DFT results

* bulk SiGe (F-43m) in which In substitutes for 6.25% of the Ge (N_In = 1.5×10²¹ cm⁻³), ordered alloy, periodic dopants in charge state q = 0, undoped lattice parameters from r2SCAN, w/o SOC: LAK on r²SCAN geometries (remark: not checked against measurements) shift of the valence band maximum on doping, referenced to the host atomic cores 0.274 eV, VBM spectral weight 87 %, In contribution to the valence band maximum 8.8 %, EC(doped) − EC(undoped) with the host cores aligned 0.113 eV, CBM spectral weight 97 %, fraction of the conduction band edge state on indium 2.8 %
* InGaZnO4 (R3m) with La on 25% of the In sites (3.1×10²¹ cm⁻³), crystal with Ga and Zn in separate layers, periodic array of neutral dopants, at the undoped r2SCAN lattice, no spin-orbit coupling: LAK on r²SCAN geometries (remark: not checked against measurements) shift of the valence band maximum on doping, referenced to the host atomic cores 0.001 eV, VBM spectral weight 96 %, La contribution to the valence band maximum 0.3 %, EC(doped) − EC(undoped) with the host cores aligned 0.334 eV, CBM spectral weight 87 %, fraction of the conduction band edge state on lanthanum 0.7 %
* hafnium-doped In2O3 (Ia-3) with [Hf_In] = 1.9×10²¹ cm⁻³ (6.25% of that sublattice), neutral dopant in a periodic supercell, site coordinated by 6 O, undoped r2SCAN lattice parameters, site symmetry 2, without SOC: TASK on r²SCAN geometries (remark: not checked against measurements; another form is close in energy, and other methods may prefer it) shift of the valence band maximum on doping, referenced to the host atomic cores -0.107 eV, VBM spectral weight 90 %, Hf contribution to the valence band maximum 0.2 %, EC(doped) − EC(undoped) with the host cores aligned 0.016 eV, CBM spectral weight 98 %, fraction of the conduction band edge state on hafnium 1.5 %
* germanium (space group Fd-3m) substitutionally doped with carbon to 6.8×10²⁰ atoms/cm³ (1.56 atomic percent), periodic neutral impurities, r2SCAN lattice of the undoped host, spin-orbit coupling neglected, conduction band minimum taken at the L point: LAK on r²SCAN geometries (remark: not checked against measurements) shift of the valence band maximum on doping, referenced to the host atomic cores -0.017 eV, VBM spectral weight 97 %, C contribution to the valence band maximum 1.2 %, EC(doped) − EC(undoped) with the host cores aligned -0.092 eV, CBM spectral weight 93 %, fraction of the conduction band edge state on carbon 1.4 %
* 4H-SiC (P63mc) with P on 0.781% of the C sites (3.8×10²⁰ cm⁻³), periodic array of neutral dopants, site beside 4 Si (quasi-cubic), at the undoped r2SCAN lattice, site symmetry 3m, no spin-orbit coupling: LAK on r²SCAN geometries (remark: not checked against measurements; another form is close in energy, and other methods may prefer it) shift of the valence band maximum on doping, referenced to the host atomic cores -0.004 eV, VBM spectral weight 99 %, P contribution to the valence band maximum 0.6 %, EC(doped) − EC(undoped) with the host cores aligned -0.054 eV, CBM spectral weight 88 %, fraction of the conduction band edge state on phosphorus 1.5 %
* In-doped 3C-SiC (F-43m, 7.6×10²⁰ cm⁻³, 1.56% of C sites substituted), neutral dopants on a regular lattice, r2SCAN cell of the dopant-free crystal, SOC off: DFT (r2SCAN) (remark: not checked against measurements) shift of the valence band maximum on doping, referenced to the host atomic cores -0.113 eV, VBM spectral weight 87 %, In contribution to the valence band maximum 0.6 %, VB edge exchange splitting (minority spin minus majority spin) 0.008 eV, EC(doped) − EC(undoped) with the host cores aligned 0.009 eV, CBM spectral weight 96 %
* Ge-substituted GaAs (F-43m, 3.12% Ge occupancy on the Ga site, 6.9×10²⁰ cm⁻³), neutral dopants on a regular lattice, r2SCAN cell of the dopant-free crystal, SOC off: TASK on r²SCAN geometries (remark: not checked against measurements; its carriers are neither clearly free nor bound) shift of the valence band maximum on doping, referenced to the host atomic cores -0.035 eV, VBM spectral weight 100 %, Ge contribution to the valence band maximum 0.5 %
* W-substituted In2O3 (Ia-3, 3.12% of In atoms replaced, dopant density 9.5×10²⁰ cm⁻³), neutral dopant in a periodic supercell, site coordinated by 6 O, undoped r2SCAN lattice parameters, site symmetry 2, without SOC: HSE06 on r²SCAN geometries (remark: not checked against measurements; another form is close in energy, and other methods may prefer it) shift of the valence band maximum on doping, referenced to the host atomic cores -0.057 eV, VBM spectral weight 93 %, W contribution to the valence band maximum 0.0 %, VB edge exchange splitting (minority spin minus majority spin) 0.021 eV, EC(doped) − EC(undoped) with the host cores aligned -0.083 eV, CBM spectral weight 94 %